Computed values

## Sr2Mg4Zn3Al [No. 115]
r²SCAN results
R at λ = 450 nm: 57 %
R at λ = 550 nm: 60 %
R at λ = 633 nm: 70 %
R at λ = 650 nm: 73 %

## C20H18Fe3N4O18 [P-1]
r2SCAN+rVV10 results
band gap pressure coefficient: -30.6 meV/GPa
computed derivative of the band gap with respect to ln V: 1.29 eV
computed volume deformation potential of the minimum direct band gap: 1.28 eV
fractional change in magnetic moment per fractional change in volume: -0.31
bulk modulus −V(∂P/∂V): 42.2 GPa